DFT results

At the HSE06 ΔSCF on r2SCAN geometries level, an In atom (with a share of the trapped electrons; neighbours O at 2.05, 2.18, 2.19 and 2.30 Å; nearest metal In at 2.83 Å; 2.03 Å from the defect) at an O vacancy (charge 0; the missing O was bonded to 3 In; nearest metals In at 1.6 Å, In at 2.0 Å, In at 2.3 Å, In at 3.6 Å and In at 3.6 Å) in In-Zn-O in the amorphous phase (In:Zn at. ratio 2:1) (remark: not checked against measurements; a learned potential made the glass; it may ionize in a larger cell) shows a core-electron binding energy shift ΔCEBE of In 3d from the In mean in the defect-free film of -0.37 eV.
At the HSE06 ΔSCF on r2SCAN geometries level, an In atom (neighbours O at 2.02, 2.07, 2.10 and 2.10 Å; nearest metal Ga at 3.13 Å; 2.7 Å from the defect) at an O vacancy (charge +2; the missing O was bonded to 3 In; nearest metals In at 2.6 Å, In at 2.6 Å, In at 2.7 Å, In at 3.1 Å and In at 3.5 Å) in amorphous phase of In-Ga-Zn-O with 3:1:1 cation stoichiometry (remark: not checked against measurements; a learned potential made the glass; without the cell's charged background, about 0.2 eV higher per unit of positive charge) shows a core-electron binding energy shift ΔCEBE of In 3d from the In mean in the defect-free film of 0.79 eV.
At the HSE06 ΔSCF on r2SCAN geometries level, an In atom (neighbours O at 2.08, 2.11, 2.13, 2.17, 2.21 and 2.27 Å; nearest metal Ga at 2.89 Å) in amorphous In-Ga-Zn oxide (In:Ga:Zn = 1:1:2) (defect-free, quenched sample 1) (remark: not checked against measurements; a learned potential made the glass) shows a core-electron binding energy shift ΔCEBE of In 3d from the In mean in the defect-free film of -0.62 eV.
At the HSE06 ΔSCF on r2SCAN geometries level, an In atom (neighbours O at 2.05, 2.11, 2.16 and 2.28 Å; H at 1.88 Å; nearest metal In at 3.10 Å; 1.88 Å from the defect) at an O vacancy holding one H (charge +1; as H on metal; the missing O was bonded to 4 In; nearest metals In at 2.2 Å, In at 2.2 Å, In at 2.4 Å, In at 2.6 Å and In at 3.6 Å) in amorphous In₂O₃ (remark: not checked against measurements; a learned potential made the glass; includes a lasting rearrangement of the glass; without the cell's charged background, about 0.2 eV higher per unit of positive charge) shows a core-electron binding energy shift ΔCEBE of In 3d from the In mean in the defect-free film of 0.01 eV.
According to HSE06 ΔSCF on r2SCAN geometries, an In atom (with a share of the trapped electrons; neighbours O at 2.07, 2.21, 2.21, 2.38 and 2.42 Å; nearest metal Ga at 2.86 Å; 1.81 Å from the defect) at an O vacancy holding one H (charge -1; as H on metal; the missing O was bonded to 4 In; nearest metals Ga at 1.7 Å, In at 1.7 Å, In at 1.8 Å, In at 3.2 Å and Zn at 3.6 Å) in amorphous phase of In-Ga-Zn-O with 4:1:1 cation stoichiometry (remark: not checked against measurements; a learned potential made the glass; it may ionize in a larger cell; metals trap two of the electrons, and in HSE06 such forms are almost never as stable as charge +1; without the cell's charged background, about 0.2 eV higher per unit of positive charge) has a core-electron binding energy shift ΔCEBE of In 3d from the In mean in the defect-free film of -0.17 eV.
According to r2SCAN ΔSCF, an In atom (with a share of the trapped electrons; neighbours O at 2.15, 2.18, 2.25 and 2.29 Å; nearest metal In at 2.82 Å; 4.57 Å from the defect) at interstitial H (charge -1; as a hydroxyl; nearest metals In at 2.5 Å, In at 2.5 Å, In at 2.6 Å, Zn at 2.9 Å and Ga at 3.1 Å) in amorphous InGaZnO₄ (remark: not checked against measurements; a learned potential made the glass; metals trap two of the electrons, and in HSE06 such forms are almost never as stable as charge +1; includes a lasting rearrangement of the glass; without the cell's charged background, about 0.2 eV higher per unit of positive charge) has a core-electron binding energy shift ΔCEBE of In 3d from the In mean in the defect-free film of -0.25 eV.
According to PBEsol ΔSCF on HSE06 geometries, an In atom (bonded to 3 O at 2.11 to 2.24 Å and 1 Zn at 2.76 Å; 1.6 Å from the defect's centre; 1.4 Å into the amorphous InGa3Zn2O8 from the interface) at an O vacancy (charge 0; 2.5 Å into the amorphous InGa3Zn2O8 from the interface) in a stack of amorphous HfO2 on amorphous InGa3Zn2O8 (remark: atoms' shifts narrowly missed their lab check; one small model of the interface) has an In 3d core-level shift (CLS) referenced to the same atom in the defect-free cell of 0.16 eV, an In 3d initial-state shift referenced to the same atom without the defect of 0.65 eV and a final-state term of ΔE_B(In 3d) relative to the same atom in the defect-free model of -0.49 eV.
According to PBEsol ΔSCF on HSE06 geometries, an In atom (bonded to 6 O at 2.15 to 2.49 Å; 3.1 Å from the defect's centre; 0.7 Å into the amorphous InGaZn4O7 from the interface) at an O vacancy with added 2 F (charge 0; 0.9 Å into the amorphous Al2O3 from the interface) in a stack of amorphous InGaZn₄O₇ capped with amorphous Al₂O₃ (remark: atoms' shifts narrowly missed their lab check; one small model of the interface) has an In 3d core-level shift (CLS) referenced to the same atom in the defect-free cell of 0.19 eV, an In 3d initial-state shift referenced to the same atom without the defect of 0.22 eV and a final-state term of ΔE_B(In 3d) relative to the same atom in the defect-free model of -0.03 eV.